compound & case & functional & remark & result \\
\hline
substitutional chlorine impurity (Cl_O) in an amorphous oxide of In and Ga in the atomic ratio 1:2 & in place of an O atom that had two Ga neighbors at 1.94 and 1.97 Å and one In neighbor at 2.19 Å & HSE06 (relaxed in HSE06) & a learned potential made the glass; not checked against measurements; one site in one model & energy change on filling the oxygen vacancy from ½Cl₂ (charge +2 before and +1 after, Fermi level at the conduction band edge, negative if favourable) -1.25 eV \\
substitutional fluorine impurity (F_O) in an amorphous oxide of Ga and Zn in the atomic ratio 1:1 & at the position of a host O atom formerly bound to Ga (1.85 Å), Ga (1.86 Å) and Ga (1.87 Å) & hybrid DFT (HSE06) & a learned potential made the glass; not checked against measurements; one site in one model & energy change on filling the oxygen vacancy from ½F₂ (charge 0 before and +1 after, Fermi level at the conduction band edge, negative if favourable) -3.59 eV; energy change on filling the oxygen vacancy from ½F₂ (charge +2 before and +1 after, Fermi level at the conduction band edge, negative if favourable) -5.42 eV \\
substitutional nitrogen impurity (N_O) in an amorphous oxide of Ga and Zn in the atomic ratio 5:1 & at the position of a host O atom formerly bound to Ga (1.84 Å), Ga (1.88 Å) and Ga (1.90 Å) & HSE06 (relaxed in HSE06) & a learned potential made the glass; not checked against measurements, and a related check on crystals missed; one site in one model & energy change on filling the oxygen vacancy from ½N₂ (charge 0 before and -1 after, Fermi level at the conduction band edge, negative if favourable) -1.14 eV; energy change on filling the oxygen vacancy from ½N₂ (charge +2 before and -1 after, Fermi level at the conduction band edge, negative if favourable) -2.64 eV \\
substitutional chlorine impurity (Cl_O) in an amorphous oxide of Ga and Zn in the atomic ratio 2:1 & avg. over sites & HSE06 (relaxed in HSE06) & a learned potential made the glass; not checked against measurements & energy change on filling the oxygen vacancy from ½Cl₂ (charge 0 before and +1 after, Fermi level at the conduction band edge, negative if favourable) -1.36 eV; energy change on filling the oxygen vacancy from ½Cl₂ (charge +2 before and +1 after, Fermi level at the conduction band edge, negative if favourable) -2.42 eV \\
substitutional Cl at the O site in amorphous Ga₂O₃ & at the position of a host O atom formerly bound to Ga (1.81 Å), Ga (1.89 Å) and Ga (1.90 Å) & hybrid DFT (HSE06) & a learned potential made the glass; not checked against measurements; one site in one model; includes a lasting rearrangement of the glass & energy change on filling the oxygen vacancy from ½Cl₂ (charge 0 before and +1 after, Fermi level at the conduction band edge, negative if favourable) -0.35 eV \\